Computed values

Within r²SCAN, GaH2P3O10 (P21/c) is found to have an effective electron mass in the b direction of 0.53 mₑ, an effective electron mass at 6° to the a direction of 0.54 mₑ and an effective electron mass at 6° to the ab-plane normal of 0.58 mₑ.
Within r²SCAN, triclinic K9Sm3Si12O32F2 (P-1, no. 2) is found to have a conduction-band effective mass 8° off the ac-plane normal of 0.52 mₑ, an electron m* at 14° relative to [10−1] of 0.53 mₑ and an electron m* at 16° relative to [101] of 0.54 mₑ.
triclinic C40H28N2NiO6 (P-1, no. 2) was studied in r2SCAN+rVV10, where its me* at 9° from b equals 1.2 mₑ, its mn* at 10° to the bc-plane normal equals 3.1 mₑ and its effective electron mass at 11° to the ab-plane normal equals 14 mₑ.
Within r2SCAN+U, trigonal RbW2MoO8 (P-3m1, no. 164) is found to have a me* (∥ ab) of 1.4 mₑ and an electron effective mass along the c axis of 37 mₑ.
Within r²SCAN, triclinic Ra2CrN3 (P-1, no. 2) is found to have an effective electron mass at 18° to the c direction of 0.89 mₑ, an electron m* at 13° relative to [1−10] of 1.2 mₑ and an electron m* at 16° relative to [110] of 1.9 mₑ.
Within r²SCAN, Na2Sr2MoO6 (C2/m) is found to have an effective electron mass at 6° to the ab-plane normal of 2.0 mₑ, an effective electron mass in the b direction of 2.5 mₑ and an effective electron mass at 6° to the a direction of 3.5 mₑ.
tetragonal Ag2NiVS4 (P-42m, no. 111) was studied in r²SCAN, where its me* (∥ ab) equals 20 mₑ and its electron effective mass along the c axis equals 2.8 mₑ.
trigonal CsLaSnI6 (P312, no. 149) was studied in r2SCAN+rVV10, where its me* (∥ ab) equals 8.4 mₑ and its electron effective mass along the c axis equals 17 mₑ.
Within r2SCAN+U, rhombohedral NaCeTi2O6 (R32, no. 155) is found to have a me* (∥ ab) of 1.0 mₑ and an electron effective mass along the c axis of 0.91 mₑ.
orthorhombic RhF4 (rhodium tetrafluoride) (Fdd2, no. 43) was studied in r²SCAN, where its effective electron mass in the b direction equals 4.8 mₑ, its electron effective mass along a equals 5.4 mₑ and its electron effective mass along the c axis equals 8.2 mₑ.
Within r2SCAN+rVV10, monoclinic TeOF2 (P2_1, no. 4) is found to have an electron m* at 15° relative to [10−1] of 0.89 mₑ, an electron m* at 18° relative to [101] of 3.0 mₑ and an effective electron mass in the b direction of 3.6 mₑ.
Within r2SCAN+rVV10, triclinic C14H20CoN18S2 (P-1, no. 2) is found to have an electron effective mass along [1−11] of 14 mₑ.
Within r²SCAN, orthorhombic SnTeO4 (Pnc2, no. 30) is found to have an effective electron mass in the b direction of 0.33 mₑ, an electron effective mass along the c axis of 0.37 mₑ and an electron effective mass along a of 0.63 mₑ.
monoclinic Cs3Tb2TmS6 (C2/m, no. 12) was studied in r2SCAN+rVV10, where its electron effective mass along a equals 0.43 mₑ, its effective electron mass in the b direction equals 0.44 mₑ and its electron effective mass perpendicular to the ab plane equals 0.56 mₑ.
Within r2SCAN+rVV10, triclinic FrPH (P1, no. 1) is found to have an effective electron mass at 4° to the a direction of 0.39 mₑ, an electron m* at 12° relative to [01−1] of 0.45 mₑ and an electron m* at 12° relative to [1−1−1] of 0.66 mₑ.
monoclinic FeCrO4F (C2/c, no. 15) was studied in r2SCAN+U, where its effective electron mass in the b direction equals 2.4 mₑ, its electron m* at 5° relative to [101] equals 2.5 mₑ and its electron m* at 6° relative to [10−1] equals 6.1 mₑ.